Crystal, Functional, Remark, Free energy of adsorption with harmonic vibrational contributions at 200 °C and 10 Pa [eV], Free energy of adsorption with harmonic vibrational contributions at 300 °C and 10 Pa [eV], Free energy of adsorption with harmonic vibrational contributions at 400 °C and 10 Pa [eV]
C2H6 adsorbed on Mo(321), optB88-vdW//rev-vdW-DF2, the same calculation in rev-vdW-DF2 missed its lab check on binding energies, 0.62, 0.82, 1.03
adsorbed CH₃NH₂ on Al-terminated Al₃Ti(110), optB88-vdW//rev-vdW-DF2, the same calculation in rev-vdW-DF2 missed its lab check on binding energies, 0.18, 0.42, 0.66
C₂H₄ on Ir(211), rev-vdW-DF2, this method missed its lab check on binding energies, -0.80, -0.55, -0.31
c-C(CH₂CH₃)(SiCl₃)CHCHCHCH on NiSi(111) with mixed Ni/Si termination, optB88-vdW//rev-vdW-DF2, the same calculation in rev-vdW-DF2 missed its lab check on binding energies, -0.18, 0.15, 0.48